DFT results

According to RPBE, Ni diffusion along the Σ7 (321)[-111] symmetric tilt grain boundary in bcc W (remark: the same calculation in r2SCAN missed its lab check) has an energy of Ni in the substitutional position above its ground-state configuration there of 0.00 eV and a relative energy of the Ni interstitial or interstitialcy, referenced to the most stable Ni state there of 0.37 eV.